First-principles data

With PBEsol on HSE06 geometries, we obtain for a Si dangling bond (backed by two N and one O) with added O (charge -1; 0.1 Å into the amorphous Si3N4 from the interface; nearest its centre are O at 0.8 Å, Si at 0.8 Å and O at 2.0 Å) in a stack of SiO2-covered Si3N4 (remark: atoms' shifts narrowly missed their lab check; one small model of the interface; a lower structure may be missing) a defect-induced initial-state ΔE_B(Si 2p) for one atom at a distance of 0.8 Å from the defect center of 0.09 eV, a defect-induced initial-state ΔE_B(O 1s) for one atom at a distance of 2.0 Å from the defect center of -0.16 eV, a defect-induced initial-state ΔE_B(N 1s) for one atom at a distance of 2.1 Å from the defect center of -0.21 eV, a defect-induced initial-state ΔE_B(N 1s) for one atom at a distance of 2.2 Å from the defect center of -0.08 eV, a defect-induced initial-state ΔE_B(Si 2p) for one atom at a distance of 2.2 Å from the defect center of -0.90 eV and a defect-induced initial-state ΔE_B(O 1s) for one atom at a distance of 2.7 Å from the defect center of -0.53 eV.
With PBEsol on HSE06 geometries, we obtain for a Ge vacancy (charge 0; 2.1 Å into the Si0.75Ge0.25 from the interface; nearest its centre are Si at 0.8 Å, Si at 2.1 Å and O at 2.2 Å) in a stack of SiO2/strained-Si0.75Ge0.25(001) (in-plane lattice constant of Si) (remark: atoms' shifts narrowly missed their lab check; one small model of the interface; the alloy is an ordered stand-in) a defect-induced initial-state ΔE_B(Si 2p) for one atom at a distance of 3.3 Å from the defect center of 0.10 eV, an initial-state Si 2p BE shift due to the defect for the atom with the 3rd highest of 3 distinct values 3.7 Å from its center of -0.06 eV, a defect-induced Si 2p BE shift without final-state effects (one atom 3.7 Å from the defect center, 2nd highest signed value of the 3 site types there) of 0.04 eV, a defect-induced Si 2p core-level binding energy shift (initial-state approximation, single atom at 3.7 Å from the defect centre, highest-valued of 3 groups there) of 0.32 eV, a defect-induced initial-state ΔE_B(Si 2p) for one atom at a distance of 3.8 Å from the defect center of 0.56 eV and an initial-state ΔBE(Si 2p) due to the defect (single atom, lower ΔBE of 2 site types 3.9 Å from defect center) of -0.27 eV.
With PBEsol on HSE06 geometries, we obtain for interstitial H (charge -1; 3.1 Å into the amorphous SiO2 from the interface; nearest its centre are H at 0.0 Å, Si at 1.5 Å and O at 2.5 Å) in a stack of monoclinic HfO2(001) film on an amorphous SiO2 substrate (remark: atoms' shifts narrowly missed their lab check; one small model of the interface) a defect-induced initial-state ΔE_B(Si 2p) for one atom at a distance of 1.5 Å from the defect center of -0.44 eV, an initial-state O 1s BE shift due to the defect for the atom with the 3rd highest of 3 distinct values 2.5 Å from its center of -0.46 eV, an initial-state ΔBE of O 1s induced by the defect, mean of 2 atoms at 2.5 Å from the defect's centre, the 2nd most positive of 3 sorts at that distance of -0.26 eV, a defect-induced O 1s core-level binding energy shift (initial-state approximation, single atom at 2.5 Å from the defect centre, highest-valued of 3 groups there) of 0.40 eV, an initial-state contribution to the defect-induced O 1s binding-energy shift ΔE_B, averaged over 2 atoms at a distance of 2.6 Å from the defect center of -0.18 eV and an initial-state ΔBE(Si 2p) due to the defect (single atom, lower ΔBE of 2 site types 2.8 Å from defect center) of -0.26 eV.
Calculations on a regular C-C bond with added F (charge -1; 0.2 Å into the 4H-SiC from the interface at the Si face (0001) of 4H-SiC; nearest its centre are H at 0.7 Å, C at 0.9 Å and C at 1.7 Å) in a stack of SiO2/4H-SiC (polar faces, model 4) with PBEsol on HSE06 geometries (remark: atoms' shifts narrowly missed their lab check; one small model of the interface; the passivant doesn't stay bonded at the defect) yield a defect-induced initial-state ΔE_B(Si 2p) for one atom at a distance of 3.0 Å from the defect center of -0.24 eV, an initial-state ΔBE(O 1s) due to the defect (single atom, lower ΔBE of 2 site types 3.2 Å from defect center) of -1.50 eV, a defect-induced initial-state O 1s binding-energy shift for one atom 3.2 Å from the defect center (higher-valued of 2 site types at that distance) of -0.31 eV, a defect-induced initial-state ΔE_B(Si 2p) for one atom at a distance of 3.4 Å from the defect center of -0.32 eV, an initial-state ΔBE(Si 2p) due to the defect (single atom, lower ΔBE of 2 site types 3.5 Å from defect center) of -0.96 eV and a defect-induced initial-state Si 2p binding-energy shift for one atom 3.5 Å from the defect center (higher-valued of 2 site types at that distance) of -0.23 eV.